Simulation summary

With MACE-MPA-0 (machine-learned potential), we obtain for CaPbC2O6 in R-3 a formation enthalpy of -2.01 eV per atom.